EAM (force field) run on rhombohedral NiAgAl3 (No. 160), (11-20)-oriented surface, 5.7 Å film finished: surface energy per unit area = 1.1 J/m^2
r2SCAN+SOC run on orthorhombic Zr2ZnN (No. 63), (001)-oriented surface, 4.4 Å film (remark: doubtful: it includes the strain energy of another functional's geometry) finished: surface energy per unit area = 1.7 J/m^2
DFT (PBEsol) run on monoclinic HfTaNiSi2 (No. 12), (010)-oriented surface, 7.6 Å film finished: surface energy per unit area = 2.6 J/m^2
vdW-DF-cx run on tetragonal HfWO4 (No. 129), (100)-oriented surface, 5.3 Å film (remark: doubtful: it includes the strain energy of another functional's geometry) finished: surface energy per unit area = 2.1 J/m^2
r2SCAN+SOC run on Pd7Cu4In (P-1), (001) surface, 19.8 Å film (remark: doubtful: it includes the strain energy of another functional's geometry) finished: surface energy per unit area = 1.5 J/m^2
MACE-MPA-0 (machine-learned potential) run on tetragonal MgSc2Pd3 (No. 123), (110)-oriented surface, 9.3 Å film finished: surface energy per unit area = 1.0 J/m^2
DFT-LDA run on orthorhombic YNbIr2Sb2 (No. 31), (010)-oriented surface, 9.0 Å film (remark: doubtful: it includes the strain energy of another functional's geometry) finished: surface energy per unit area = 1.5 J/m^2
HSE06 hybrid DFT run on monoclinic Ti6N5 (No. 12), (110)-oriented surface, 12.8 Å film (remark: doubtful: it includes the strain energy of another functional's geometry) finished: surface energy per unit area = 2.6 J/m^2